| crystal | space group | method | total magnetic moment per atom [Bohr magnetons per atom] |
|---|---|---|---|
| RbCeSe4 | P4/nbm | r2SCAN meta-GGA | 0.17 |